DFT results

amorphous InGaZnO$_{4}$ (a-InGaZnO$_{4}$), Ga atom (neighbours O at 1.89, 1.90, 1.93 and 1.94 Å; H at 1.76 Å; nearest metal Zn at 2.81 Å; 1.76 Å from the defect) at interstitial H (charge -1; as H on metal; nearest metals Ga at 1.8 Å, In at 2.0 Å, Ga at 2.9 Å, In at 2.9 Å and In at 3.0 Å); HSE06 on r2SCAN geometries (remark: such values missed their lab check; a learned potential made the glass; usually not the lowest form at this charge); C_Q (e²qQ/h) of ⁷¹Ga 18.0 MHz; quadrupolar asymmetry parameter η$_{Q}$ 0.58